{"compound": "In2Al3As3Sb2", "space_group": "Imm2", "system": "P substituting for Sb (next to 4 Al), 1 in 10", "method": "AM05", "remark": "doubtful: it includes the strain energy of another functional's geometry", "energy of substitution [eV]": -0.75}
{"compound": "Au3NbTe4", "space_group": "P-43m", "system": "As(Te) center, 1 in 16", "method": "DFT (LDA)", "remark": "doubtful: it includes the strain energy of another functional's geometry", "energy of substitution [eV]": 0.58}
{"compound": "AgSe3I", "space_group": "Pmna", "system": "Br(Se) center (3-fold site), 1 in 24", "method": "hybrid DFT (HSE06)", "energy of substitution [eV]": 0.76}
{"compound": "LaPt4Ni", "space_group": "P-31m", "system": "Ir substituting for Pt (6-fold site), 1 in 24", "method": "PET-MAD-S 1.6 (machine-learned potential)", "energy of substitution [eV]": 0.86}
{"compound": "gamma-Mg2GeO4", "system": "Si(O) center, 1 in 32", "method": "DFT (r2SCAN)", "energy of substitution [eV]": 10.27}
{"compound": "h-YInO3", "system": "Dy(Y) center (site 2 of 2), 1 in 6", "method": "MACE-MPA-0 (machine-learned potential)", "energy of substitution [eV]": -0.10}
{"compound": "In5P3S3", "space_group": "Pm", "system": "Pb(In) center (next to 1 P and 3 S), 1 in 15", "method": "DFT (LDA)", "remark": "doubtful: it includes the strain energy of another functional's geometry", "energy of substitution [eV]": 1.45}
{"compound": "TiTaMoRu", "space_group": "F-43m", "system": "Hf(Mo) center, 1 in 8", "method": "DFT (PBEsol)", "energy of substitution [eV]": 0.84}